Computed values

Crystal & Space group & Case & Functional & Result \\
\hline
triclinic Ag4 Hg3 Se9 Sn2 & #1 & (1 0 $\bar{1}$)-oriented surface & r2SCAN+rVV10 & surface energy 0.34 J/m2 \\
hexagonal Fe3 Ni13 & #187 & - & DFT (r2SCAN) & net moment 1.15 μB/atom \\
tetragonal Hf1 Pd9 Sn2 & #123 & - & DFT (r2SCAN) & net moment 0.00 μB/atom \\
triclinic magnesium metavanadate (MgV$_2$O$_6$) & #2 & - & DFT (r2SCAN) & calculated band gap 2.63 eV \\
orthorhombic Ge2 Ni1 Sr1 & #63 & - & DFT (r2SCAN) & energy of formation -0.55 eV/atom \\
galena (PbS) & Fm-3m & - & a search for surface states (r2SCAN+rVV10) & calculated reach of empty surface states into the gap 0.00 eV; calculated reach of filled surface states into the gap 0.00 eV; calculated part of the gap that surface states fill 0.00 eV \\
CsCl-type ScZn & - & - & DFT (PBEsol) & bulk modulus 84 GPa \\
AuSi29N40 & P1 & - & DFT (r2SCAN) & volume 10.5 Å³/atom \\